| Crystal | Method | Remark | Formation energy (against CH4(g) and H2(g)) [eV] |
|---|---|---|---|
| adsorbed cyclo-C(CHCH3)CCHCHCH on the (10-15) surface of ruthenium | optB88-vdW//rev-vdW-DF2 | the same calculation in rev-vdW-DF2 missed its lab check | 5.23 |